DFT results

formula  symmetry  theory  result
Nb$_4$O$_6$Sr  P4/mmm  r²SCAN  ρλ figure of merit along the worst transport axis 24.3 ×10⁻¹⁶ Ω m²
Ir$_5$Sc  Cmmm  r²SCAN  ρλ figure of merit along the worst transport axis 12.9 ×10⁻¹⁶ Ω m²
CrSeTe$_3$V$_2$  Cm  r²SCAN  ρλ figure of merit along the worst transport axis 359 ×10⁻¹⁶ Ω m²; transport spin polarization 78 %
AlHfRh$_4$Zn$_2$  P4/mmm  r²SCAN  ρλ figure of merit along the worst transport axis 21.9 ×10⁻¹⁶ Ω m²
B$_4$Fe  Pnnm  r²SCAN  ρλ figure of merit along the worst transport axis 27.2 ×10⁻¹⁶ Ω m²; transport spin polarization 0.0 %
LaRh$_9$Y$_2$  R$\bar{3}$m  r²SCAN  ρλ figure of merit along the worst transport axis 14.5 ×10⁻¹⁶ Ω m²
Ir$_2$RuSc$_4$  R$\bar{3}$m  r²SCAN  ρλ figure of merit along the worst transport axis 24.1 ×10⁻¹⁶ Ω m²
OsPaSn  P$\bar{6}$2m  r²SCAN  ρλ figure of merit along the worst transport axis 68.0 ×10⁻¹⁶ Ω m²
LaIrAuGa2  P4/nmm  r²SCAN  ρλ figure of merit along the worst transport axis 31.7 ×10⁻¹⁶ Ω m²
Sc4In3Ga  P4/mmm  r²SCAN  ρλ figure of merit along the worst transport axis 23.7 ×10⁻¹⁶ Ω m²
AgAuHf  I4mm  r²SCAN  ρλ figure of merit along the worst transport axis 31.9 ×10⁻¹⁶ Ω m²; transport spin polarization -2 %
In$_5$Y$_4$Zr  P4/mmm  r²SCAN  ρλ figure of merit along the worst transport axis 51.8 ×10⁻¹⁶ Ω m²